detailed balance with unit sticking on optB88-vdW//rev-vdW-DF2 gives Al(N(CH3)2)2(dmap) adsorbed on Al-terminated Ni2Al3(10-11) (dmap: 1-dimethylamino-2-propoxide) (remark: the same calculation in rev-vdW-DF2 missed its lab check on binding energies) a base-10 logarithm of the desorption rate constant in s⁻¹ at 200 °C of -12.4, a base-10 logarithm of the desorption rate constant in s⁻¹ at 300 °C of -6.7 and a base-10 logarithm of the desorption rate constant in s⁻¹ at 400 °C of -2.7.

HSE06 ΔSCF on r²SCAN geometries gives an O atom (neighbours Ga at 1.88 Å (which has 4 O), Zn at 1.97 Å (4 O), In at 2.22 Å (5 O), In at 2.33 Å (5 O); 2.85 Å from the defect) at interstitial H (charge -1; as H on metal; nearest metals In at 1.8 Å, Zn at 2.7 Å, In at 2.9 Å, In at 3.3 Å and Ga at 3.3 Å) in amorphous In-Ga-Zn-O (In:Ga:Zn = 10:1:1) (remark: not checked against measurements; a learned potential made the glass; the structure isn't a minimum in HSE06; usually not the lowest form at this charge; without the cell's charged background, about 0.2 eV higher per unit of positive charge) a core-electron binding energy shift ΔCEBE of O 1s from the O mean in the defect-free film of 0.52 eV.

DFT-HSE06 predicts that C on Al's site next to Ca on Al's site in alpha-Al2O3 (R-3c) (charge -1, spin 1/2, about C1 symmetry, nucleus: O with 1 C at 1.43 Å and 3 Al at 1.91 to 2.11 Å, 1.43 Å from the atom with the most spin) has a N$_p$↑ − N$_p$↓ in the atom's PAW sphere of 0.032 electrons.

LAK on r²SCAN geometries gives an O atom (bonded to 4 In; 3.92 Å from the defect) at an O vacancy holding one H (charge -1; as H on metal; the missing O was bonded to 3 In; nearest metals In at 1.8 Å, In at 2.1 Å, In at 2.4 Å, In at 3.4 Å and In at 3.6 Å) in amorphous In-Zn-O with In:Zn = 5:1 (remark: such values missed their lab check; a learned potential made the glass; it may ionize in a larger cell; metals trap two of the electrons, and in HSE06 such forms are almost never as stable as charge +1) a C_Q(¹⁷O) of 1.99 MHz.

DFT-r2SCAN gives Fe$_{\mathrm{i}}$ migration in zirconium diboride (ZrB$_2$) (P6/mmm, #191) a net Bader charge of the Fe atom in the transition state of -0.29 e, a local magnetic moment on Fe in the transition state of 0.56 Bohr magnetons, a saddle-point relaxation volume of 16.6 Å3, a shortest Fe-Zr interatomic distance at the saddle point of 1.96 Å and a shortest Fe-B interatomic distance at the saddle point of 1.98 Å.

rev-vdW-DF2 predicts that H transfer from adsorbed Mo(N(CH$_3$)$_2$)4 to the surface to form Mo(CH$_3$NCH$_2$)(N(CH$_3$)$_2$)3* + H* on Mo(110) already covered with 14.3 Zn atoms/nm² (1.75 nm² cell) (remark: the barrier may be too high, as the path starts above the reactants' lowest state) has a C–H distance in the transition state, breaking bond of 2.13 Å, a TS imaginary mode frequency with a frozen slab (absolute value) of 408 cm-1, a net Bader charge of the adsorbate at the transition state of -0.31 e and an E$_{ZPE}$(TS) − E$_{ZPE}$(IS) of -0.14 eV.

transition-state theory on r²SCAN+rVV10 gives the reaction Si-O + NH3 → Si-NH2 + H-O of one molecule with one Si-O bond in CaMgSi$_2$O$_6$ in the amorphous state (at one 1.68 Å bond picked as typical, with the attacked Si bonded to 4 O, and the leaving O to 2 Si and 1 Mg at angles of 96° and 126° to the bond) (remark: not checked against measurements; a learned potential made the glass; other bonds change too; the search is unsure in glasses with a metal; includes the molecule's move from another atom, where it may react more easily; rough, as the saddle's unstable mode wasn't resolved; no tunnelling or back reaction) a log10 of the first-order rate constant in s⁻¹ at 400 °C for a molecule adjacent to the bond of 6.5 and a log10 of the first-order rate constant in s⁻¹ at 900 °C for a molecule adjacent to the bond of 9.2.

DFT-HSE06 gives Fe on Si's site in 3C-SiC (F-43m) (3C polytype, charge 0, spin 2, about C3v symmetry) (remark: may be spin-contaminated) a total carbon spin population of 0.16 electrons, a total iron spin population of 3.63 electrons and a total silicon spin population of 0.21 electrons.